| Compound | Space group | Case | Functional | Result |
|---|---|---|---|---|
| La3NiSi3 | Imm2 | (010) surface, 4.3 Å film | EV93 | work function Φ 2.5 eV |
| SrCuMnSe3 | P21/m, monoclinic | neutral Sr-site vacancy, 24 atoms/cell | r2SCAN meta-GGA | average outward movement of the atoms coordinating the defect site 0.026 Å; maximum atomic displacement in the host lattice 0.128 Å |